Computed values

When bulk YNbO4 (C2/c) is measured, the optical gap is 4.1 eV (absorbance spectrum). Within r²SCAN, an yttrium orthoniobate(100) slab (space group P2_1) (10.4-Å-thick slab) is found to have a calculated energy band gap of 3.22 eV.